Simulation summary

[r2SCAN+rVV10] Ge7As [P-3m1]: B_0 = 67 GPa